Simulation summary

PET-OMat-S (machine-learned potential) run on Au₆NiPd (I4/mmm, No. 139) (remark: without LO-TO splitting) finished: highest phonon wavenumber at q = 0 (without LO–TO splitting) = 186 1/cm
PET-MAD-S 1.6 (machine-learned potential) run on Au₂C₃Ga₂ (R3m, No. 160) (remark: without LO-TO splitting) finished: highest phonon wavenumber at q = 0 (without LO–TO splitting) = 618 1/cm
PET-MAD-S 1.6 (machine-learned potential) run on AsAu₂Se (R-3m, No. 166) (remark: without LO-TO splitting) finished: highest phonon wavenumber at q = 0 (without LO–TO splitting) = 159 1/cm
MACE-MPA-0 (machine-learned potential) run on Bi₃CuLa₂Rh₄ (P-4m2, No. 115) (remark: doubtful: it relaxed to a cell whose proportions differ from the given one's by over 8%; without LO-TO splitting) finished: highest phonon wavenumber at q = 0 (without LO–TO splitting) = 178 1/cm